We ran PBEsol on the (110) surface of lautite (CuAsS) in Pnma (3.6 Å film) and found that its density of states within about 0.2 eV of the Fermi level is 0.469 states/eV per atom.